Computed values

We ran r²SCAN + T-matrix and Boltzmann transport on Mo at the Al position (Mo(Al)) in zincblende AlP (space group F-43m) (defect density 1e20 cm-3, +1 charge state, 2 unpaired spins, electron-phonon scattering not included) (remark: this method missed its lab check on dopants that give free carriers; the defect's scattering is probably a little low; leaves out scattering by the defect's spin or reorientation) and found that its lattice thermal conductivity at room temperature with defect scattering from force-constant changes only is 81.6 W/(m·K). When a vacant In lattice site in ZnInGaO4 (space group R3m) (ordered structure, charge state -3, phonon-carrier scattering neglected, directionally averaged) is calculated with r²SCAN + T-matrix and Boltzmann transport (remark: this method missed its lab check on dopants that give free carriers; the defect's scattering is probably a little low; the real, disordered material conducts heat much less well; a lower structure may have been missed; this charge state may not be the stable one), the lattice thermal conductivity at room temperature for a defect concentration of 1 × 10¹⁷ cm⁻³ is 24.7 W/(m·K), the lattice thermal conductivity at room temperature for a defect concentration of 1 × 10¹⁸ cm⁻³ is 24.6 W/(m·K), the lattice thermal conductivity κl (300 K, 1e19 defects/cm³) is 23.3 W/(m·K), the κL at room temperature with 1 × 10²⁰ defects/cm³ is 16.7 W/(m·K) and the 300 K lattice thermal conductivity at a defect density of 1E21 cm-3 is 7.20 W/(m·K). When Ge at the B position (Ge(B)) in cubic BP (q = +1, without phonon-carrier scattering) is calculated with r²SCAN + T-matrix and Boltzmann transport (remark: this method missed its lab check on dopants that give free carriers), the lattice thermal conductivity at room temperature for a defect concentration of 1 × 10¹⁷ cm⁻³ is 468 W/(m·K), the lattice thermal conductivity at room temperature for a defect concentration of 1 × 10¹⁸ cm⁻³ is 438 W/(m·K), the lattice thermal conductivity κl (300 K, 1e19 defects/cm³) is 332 W/(m·K), the κL at room temperature with 1 × 10²⁰ defects/cm³ is 169 W/(m·K) and the 300 K lattice thermal conductivity at a defect density of 1E21 cm-3 is 58.5 W/(m·K). We ran HSE06 (partly with r²SCAN force constants) + T-matrix and Boltzmann transport on interstitial Fe in alpha-Ga2O3 (space group R-3c) (charge +2, 4 unpaired electrons, no free-carrier scattering, 1e20 defects/cm³, averaged over directions) (remark: the same calculation in r2SCAN missed its lab check on dopants that give free carriers; the defect's scattering is probably a little low; leaves out scattering by the defect's spin or reorientation) and found that its phonon thermal conductivity at room temperature with mean free paths limited to 20 nm by boundary scattering is 4.77 W/(m·K), its phonon thermal conductivity at room temperature with mean free paths limited to 100 nm by boundary scattering is 6.75 W/(m·K) and its phonon thermal conductivity at room temperature with mean free paths limited to 1000 nm by boundary scattering is 9.55 W/(m·K). When W at the Al position (W(Al)) in AlN (q = +3, without phonon-carrier scattering, orientational average) is calculated with PBEsol (partly with r²SCAN force constants) + T-matrix and Boltzmann transport (remark: the same calculation in r2SCAN missed its lab check on dopants that give free carriers; the defect's scattering is probably a little low; rough, as it's largely extrapolated to long waves), the 300 K lattice thermal conductivity at a defect density of 1E21 cm-3 is 20.5 W/(m·K). We ran r²SCAN + T-matrix and Boltzmann transport on Fe at the C position (Fe(C)) in β-SiC (off-site Fe (Fe_i-vacancy-like), q = +1, spin moment 1 μB per defect, n_def = 1×10²⁰ cm⁻³, carrier scattering not included) (remark: this method missed its lab check on dopants that give free carriers; leaves out scattering by the defect's spin or reorientation; may not be converged in the phonon mesh) and found that its lattice thermal conductivity at room temperature with defect scattering from the mass difference only is 276 W/(m·K). When P at the Al position (P(Al)) in AlAs (charge state +2, free-carrier scattering neglected, defect concentration 1 × 10²⁰ cm⁻³) is calculated with r²SCAN + T-matrix and Boltzmann transport (remark: this method missed its lab check on dopants that give free carriers; the defect's scattering is probably a little low), the phonon thermal conductivity at room temperature with mean free paths limited to 20 nm by boundary scattering is 7.74 W/(m·K), the phonon thermal conductivity at room temperature with mean free paths limited to 100 nm by boundary scattering is 18.7 W/(m·K) and the phonon thermal conductivity at room temperature with mean free paths limited to 1000 nm by boundary scattering is 39.4 W/(m·K). We ran r²SCAN + T-matrix and Boltzmann transport on interstitial B in zinc-blende GaAs (space group F-43m) (charge +1, no free-carrier scattering, 1e20 defects/cm³) (remark: this method missed its lab check on dopants that give free carriers; the defect's scattering is probably a little low) and found that its κ_lat at room temperature with defect-induced IFC changes alone (defect mass set to zero) is 21.7 W/(m·K). When C at the Al position (C(Al)) in alpha-Al2O3 (neutral, off-center C, 1 unpaired electron, defect concentration 1×10²⁰ cm⁻³, directionally averaged) is calculated with r²SCAN + T-matrix and Boltzmann transport (remark: this method missed its lab check; leaves out scattering by the defect's spin or reorientation), the phonon thermal conductivity at room temperature with mean free paths limited to 20 nm by boundary scattering is 11.2 W/(m·K), the phonon thermal conductivity at room temperature with mean free paths limited to 100 nm by boundary scattering is 18.4 W/(m·K) and the phonon thermal conductivity at room temperature with mean free paths limited to 1000 nm by boundary scattering is 27.6 W/(m·K). When Be at the Al position (Be(Al)) in AlSb (charge state -1, free-carrier scattering neglected, defect concentration 1 × 10²⁰ cm⁻³) is calculated with HSE06 (partly with r²SCAN force constants) + T-matrix and Boltzmann transport (remark: the same calculation in r2SCAN missed its lab check on dopants that give free carriers), the lattice thermal conductivity at room temperature with defect scattering from the mass difference only is 63.4 W/(m·K). When Sb at the Si position (Sb(Si)) in zincblende GeSi (ordered model, q = +1, n_def = 1×10²⁰ cm⁻³, without phonon-carrier scattering) is calculated with HSE06 (partly with r²SCAN force constants) + T-matrix and Boltzmann transport (remark: the same calculation in r2SCAN missed its lab check on dopants that give free carriers; the real, disordered material conducts heat much less well), the lattice thermal conductivity at room temperature with defect scattering from the mass difference only is 60.2 W/(m·K) and the lattice thermal conductivity at room temperature with defect scattering from force-constant changes only is 108 W/(m·K). We ran r²SCAN + T-matrix and Boltzmann transport on Cl at the N position (Cl(N)) in BN (space group F-43m) (charge state +2, free-carrier scattering neglected, defect concentration 1 × 10²⁰ cm⁻³) (remark: this method missed its lab check on dopants that give free carriers) and found that its lattice thermal conductivity at room temperature with defect scattering from the mass difference only is 490 W/(m·K).